Computed values

* tetragonal TiAl3 (titanium trialuminide) [I4/mmm, No. 139], Ge_Al, lowest-energy inequivalent site, rich limits bounded by the elemental phases or spontaneous vacancy formation, competing compounds not considered: r2SCAN (remark: not checked against measurements) defect formation energy of dissolved Ge, Ti-rich chemical potentials, bulk Ge reference -0.64 eV, defect formation energy of dissolved Ge, Al-rich chemical potentials, bulk Ge reference -0.05 eV
* an extra Be atom in amorphous InGaZnO4, charge +2, Fermi level at mid-gap, mean over cells' lowest sites: r2SCAN (remark: not checked against measurements; a learned potential made the glass) formation energy in the Be-rich limit (bulk Be reference) -5.11 eV, E_sol vs. isolated Be atom -8.90 eV
* cubic Co (cobalt) [Fm-3m, No. 225], one hydrogen atom captured by a single vacancy, ferromagnetic, H with 5 Co neighbors, vacancy formation included, H referenced to gas-phase H2: PBEsol on rescaled RPBE geometries (remark: not checked against measurements) dissolution energy neglecting zero-point vibrations 1.66 eV, ZPE-corrected solution energy (ZPE from RPBE) 1.66 eV
* TaN [P-6m2], O trapped at a vacancy of N, O next to 6 Ta and 8 N, including the vacancy's formation, O taken from O2 gas, removed N referred to the pure element: RPBE on rescaled r2SCAN geometries (remark: not checked against measurements) dissolution energy neglecting zero-point vibrations -0.59 eV, dissolution energy with r2SCAN zero-point correction -0.55 eV
* W2C [P-31m], interstitial Al: PBEsol on r2SCAN geometries (remark: not checked against measurements) Al defect formation energy (reference: elemental bulk Al) 4.63 eV
* interstitially incorporated Ir in amorphous HfSiO4, charge state 0, ground-state site in each structural model, averaged over models: DD-PBE0 on r2SCAN geometries (remark: not checked against measurements; a learned potential made the glass) E_sol vs. isolated Ir atom -2.65 eV
* Ir [Fm-3m], interstitial F, most stable site, F next to 4 Ir, F taken from F2 gas: r2SCAN (remark: not checked against measurements) dissolution energy neglecting zero-point vibrations 4.06 eV, E_sol (with ZPE) 4.12 eV
* trigonal Nb2N (diniobium nitride) [P-31m, No. 162], Si_Nb, chemical potentials bounded by the elemental phases or spontaneous vacancy formation, competing compounds not considered: PBEsol on r2SCAN geometries (remark: not checked against measurements) defect formation energy of dissolved Si, Nb-rich chemical potentials, bulk Si reference 2.51 eV, defect formation energy of dissolved Si, N-rich chemical potentials, bulk Si reference 0.90 eV
* extra Bi atom in organosilicate glass (SiCOH), CH2 bridge fraction 25%, charge state +3, E_F at midgap, averaged over the lowest-energy site of each cell: r2SCAN+rVV10 on r2SCAN geometries (remark: not checked against measurements; the glass is a bond-switching model) formation energy in the Bi-rich limit (bulk Bi reference) 8.51 eV, E_sol vs. isolated Bi atom 5.96 eV
* tetragonal CuAl2 (copper dialuminide) [I4/mcm, No. 140], H_i, lowest-energy site, H referenced to gas-phase H2: RPBE on rescaled r2SCAN geometries (remark: not checked against measurements) dissolution energy neglecting zero-point vibrations 0.46 eV, dissolution energy with r2SCAN zero-point correction 0.51 eV
* interstitially incorporated Ru in amorphous ZrO2, charge state +4, E_F at midgap, averaged over the lowest-energy site of each cell: HSE06 on r2SCAN geometries (remark: not checked against measurements; a learned potential made the glass) E_sol vs. isolated Ru atom -3.79 eV
* OSG (SiCOH) with two methyl groups per three Si atoms (modeled as Si27C18O45H54), one HF molecule, energetically preferred site in one glass model, centered 2.37 Å from the nearest atom of the unperturbed network, closest approach H–O at 1.61 Å: PBE0-D3(BJ) on r2SCAN+rVV10 geometries (remark: not checked against measurements; the glass is a bond-switching model) solution energy (relative to the free gas, negative if bound) -0.49 eV